First-principles data

compound & space group & functional & difference between the lowest direct and fundamental band gaps (E$_{dir}$ − E$_{g}$) in DD-r2SCANH [eV] \\
\hline
tetragonal SrHfO3 & I4/mcm & DD-r²SCANH with spin-orbit coupling & 0.00 \\